DFT results

Formula  System  Method  Remark  Lattice thermal conductivity at 300 K (with only the defect's mass change) [W/(m K)]
4H-silicon carbide  point defect Mn(Si), 1×10²⁰ defects per cm³ on Si k sites of the 4H polytype, -2 charge state, 5 unpaired electrons each, excluding scattering by free carriers, orientationally averaged  PBEsol (partly with r2SCAN force constants) + T-matrix and Boltzmann transport  the same calculation in r2SCAN missed its lab check on dopants that give free carriers; leaves out scattering by the defect's spin or reorientation  284